## gaseous Si(nPr)(OMe)2, name: dimethoxo(propyl)silicon
binary-encounter-Bethe (BEB) theory on Hartree-Fock orbitals with an ωB97M-V threshold results
remark: not checked against measurements
ionization rate constant K$_{iz}$ for Maxwellian electrons at T$_e$ = 2 eV: 6.4e-16 m³/s
ionization rate constant K$_{iz}$ for Maxwellian electrons at T$_e$ = 3 eV: 3.9e-15 m³/s
ionization rate constant K$_{iz}$ for Maxwellian electrons at T$_e$ = 5 eV: 2.3e-14 m³/s
ionization rate constant K$_{iz}$ for Maxwellian electrons at T$_e$ = 10 eV: 1.2e-13 m³/s

## gaseous AlMe2Cl, name: chlorodimethylaluminium (DMAC)
binary-encounter-Bethe (BEB) theory on Hartree-Fock orbitals with an ωB97M-V threshold results
remark: not checked against measurements
ionization rate constant K$_{iz}$ for Maxwellian electrons at T$_e$ = 2 eV: 2.2e-16 m³/s
ionization rate constant K$_{iz}$ for Maxwellian electrons at T$_e$ = 3 eV: 2.1e-15 m³/s
ionization rate constant K$_{iz}$ for Maxwellian electrons at T$_e$ = 5 eV: 1.5e-14 m³/s
ionization rate constant K$_{iz}$ for Maxwellian electrons at T$_e$ = 10 eV: 8.3e-14 m³/s

## gaseous IO, name: iodine monoxide
binary-encounter-Bethe (BEB) theory on Hartree-Fock orbitals with an ωB97M-V threshold results
remark: not checked against measurements
ionization rate constant K$_{iz}$ for Maxwellian electrons at T$_e$ = 2 eV: 2.1e-16 m³/s
ionization rate constant K$_{iz}$ for Maxwellian electrons at T$_e$ = 3 eV: 1.6e-15 m³/s
ionization rate constant K$_{iz}$ for Maxwellian electrons at T$_e$ = 5 eV: 9.7e-15 m³/s
ionization rate constant K$_{iz}$ for Maxwellian electrons at T$_e$ = 10 eV: 4.6e-14 m³/s

## gaseous GaCl(AsH3), name: (arsine)chlorogallium
binary-encounter-Bethe (BEB) theory on Hartree-Fock orbitals with an ωB97M-V threshold results
remark: not checked against measurements
ionization rate constant K$_{iz}$ for Maxwellian electrons at T$_e$ = 2 eV: 4.5e-16 m³/s
ionization rate constant K$_{iz}$ for Maxwellian electrons at T$_e$ = 3 eV: 3.4e-15 m³/s
ionization rate constant K$_{iz}$ for Maxwellian electrons at T$_e$ = 5 eV: 2e-14 m³/s
ionization rate constant K$_{iz}$ for Maxwellian electrons at T$_e$ = 10 eV: 9.5e-14 m³/s

## gaseous Ir(dmae)2, name: bis(2-dimethylaminoethoxo)iridium
binary-encounter-Bethe (BEB) theory on Hartree-Fock orbitals with an ωB97M-V threshold results
remark: not checked against measurements; its ionization threshold is unsure; Hartree-Fock's electronic state may differ from DFT's
ionization rate constant K$_{iz}$ for Maxwellian electrons at T$_e$ = 2 eV: 1.5e-15 m³/s
ionization rate constant K$_{iz}$ for Maxwellian electrons at T$_e$ = 3 eV: 8.5e-15 m³/s
ionization rate constant K$_{iz}$ for Maxwellian electrons at T$_e$ = 5 eV: 4.7e-14 m³/s
ionization rate constant K$_{iz}$ for Maxwellian electrons at T$_e$ = 10 eV: 2.3e-13 m³/s

## gaseous WMe3, name: trimethyltungsten
binary-encounter-Bethe (BEB) theory on Hartree-Fock orbitals with an ωB97M-V threshold results
remark: not checked against measurements; Hartree-Fock's electronic state may differ from DFT's
ionization rate constant K$_{iz}$ for Maxwellian electrons at T$_e$ = 2 eV: 7.3e-16 m³/s
ionization rate constant K$_{iz}$ for Maxwellian electrons at T$_e$ = 3 eV: 4.5e-15 m³/s
ionization rate constant K$_{iz}$ for Maxwellian electrons at T$_e$ = 5 eV: 2.5e-14 m³/s
ionization rate constant K$_{iz}$ for Maxwellian electrons at T$_e$ = 10 eV: 1.2e-13 m³/s

## gaseous Ir(OMe)2, name: dimethoxoiridium
binary-encounter-Bethe (BEB) theory on Hartree-Fock orbitals with an ωB97M-V threshold results
remark: not checked against measurements; Hartree-Fock's electronic state may differ from DFT's; a ground state's spin is unsure
ionization rate constant K$_{iz}$ for Maxwellian electrons at T$_e$ = 2 eV: 3.9e-16 m³/s
ionization rate constant K$_{iz}$ for Maxwellian electrons at T$_e$ = 3 eV: 2.8e-15 m³/s
ionization rate constant K$_{iz}$ for Maxwellian electrons at T$_e$ = 5 eV: 1.7e-14 m³/s
ionization rate constant K$_{iz}$ for Maxwellian electrons at T$_e$ = 10 eV: 9.1e-14 m³/s

## gaseous CF2I2, name: difluorodiiodomethane
binary-encounter-Bethe (BEB) theory on Hartree-Fock orbitals with an ωB97M-V threshold results
remark: not checked against measurements
ionization rate constant K$_{iz}$ for Maxwellian electrons at T$_e$ = 2 eV: 4.7e-16 m³/s
ionization rate constant K$_{iz}$ for Maxwellian electrons at T$_e$ = 3 eV: 3.6e-15 m³/s
ionization rate constant K$_{iz}$ for Maxwellian electrons at T$_e$ = 5 eV: 2.1e-14 m³/s
ionization rate constant K$_{iz}$ for Maxwellian electrons at T$_e$ = 10 eV: 9.9e-14 m³/s

## gaseous Mo(PMe3)2, name: bis(trimethylphosphine)molybdenum
binary-encounter-Bethe (BEB) theory on Hartree-Fock orbitals with an ωB97M-V threshold results
remark: not checked against measurements; Hartree-Fock's electronic state may differ from DFT's
ionization rate constant K$_{iz}$ for Maxwellian electrons at T$_e$ = 2 eV: 1e-14 m³/s
ionization rate constant K$_{iz}$ for Maxwellian electrons at T$_e$ = 3 eV: 3e-14 m³/s
ionization rate constant K$_{iz}$ for Maxwellian electrons at T$_e$ = 5 eV: 9.3e-14 m³/s
ionization rate constant K$_{iz}$ for Maxwellian electrons at T$_e$ = 10 eV: 3.1e-13 m³/s

## gaseous GeF4, name: germanium tetrafluoride
binary-encounter-Bethe (BEB) theory on Hartree-Fock orbitals with an ωB97M-V threshold results
remark: not checked against measurements; its ionization threshold is unsure
ionization rate constant K$_{iz}$ for Maxwellian electrons at T$_e$ = 2 eV: 6.9e-18 m³/s
ionization rate constant K$_{iz}$ for Maxwellian electrons at T$_e$ = 3 eV: 1.5e-16 m³/s
ionization rate constant K$_{iz}$ for Maxwellian electrons at T$_e$ = 5 eV: 2.2e-15 m³/s
ionization rate constant K$_{iz}$ for Maxwellian electrons at T$_e$ = 10 eV: 2.1e-14 m³/s

## gaseous CH2I2, name: diiodomethane
binary-encounter-Bethe (BEB) theory on Hartree-Fock orbitals with an ωB97M-V threshold results
remark: not checked against measurements
ionization rate constant K$_{iz}$ for Maxwellian electrons at T$_e$ = 2 eV: 7e-16 m³/s
ionization rate constant K$_{iz}$ for Maxwellian electrons at T$_e$ = 3 eV: 4.9e-15 m³/s
ionization rate constant K$_{iz}$ for Maxwellian electrons at T$_e$ = 5 eV: 2.7e-14 m³/s
ionization rate constant K$_{iz}$ for Maxwellian electrons at T$_e$ = 10 eV: 1.2e-13 m³/s

## gaseous Ir(EtCp)(CO), name: carbonyl(ethylcyclopentadienyl)iridium
binary-encounter-Bethe (BEB) theory on Hartree-Fock orbitals with an ωB97M-V threshold results
remark: not checked against measurements; Hartree-Fock's electronic state may differ from DFT's; a ground state's spin is unsure
ionization rate constant K$_{iz}$ for Maxwellian electrons at T$_e$ = 2 eV: 1.1e-15 m³/s
ionization rate constant K$_{iz}$ for Maxwellian electrons at T$_e$ = 3 eV: 6.5e-15 m³/s
ionization rate constant K$_{iz}$ for Maxwellian electrons at T$_e$ = 5 eV: 3.5e-14 m³/s
ionization rate constant K$_{iz}$ for Maxwellian electrons at T$_e$ = 10 eV: 1.7e-13 m³/s